PBEsol on r2SCAN geometries predicts that Ga_Ni in a-Ni50Ta50 (averaged over sites) (remark: the same calculation in r2SCAN missed its lab check; a learned potential made the glass; only 2 sites gave a value; sites were chosen for an easy hop of the host's atom) has an activation energy of the vacancy hop relative to Ni's own (barrier difference less binding) of -0.01 eV.